DFT results

## InSc₃O₆ [#146]
DFT (PBEsol) results
hole mass (harmonic mean over directions): 2.173 m_e

## InGaSSe [#160]
revPBE+D3(BJ)+SOC results
hole mass (harmonic mean over directions): 0.248 m_e

## GaAl4P5 [I-4]
PBEsol+D3(BJ) results
hole mass (harmonic mean over directions): 0.312 m_e

## Sc₂Ge₂S₅ [#164]
DFT-LDA results
hole mass (harmonic mean over directions): 0.548 m_e

## LuSc₂TaO₇ [#20]
DFT (r2SCAN) results
remark: doubtful
hole mass (harmonic mean over directions): 1.764 m_e

## In₃Ga₃AsP₂Sb₃ [#6]
mBJ results
hole mass (harmonic mean over directions): 0.141 m_e

## LuIn₃Al₄O₁₂ [#146]
mBJ results
remark: doubtful
hole mass (harmonic mean over directions): 3.313 m_e

## brucite MgH₂O₂, 2D sheet, 2-layer slab
PBE+D3(BJ) results
hole mass (harmonic mean over directions): 1.048 m_e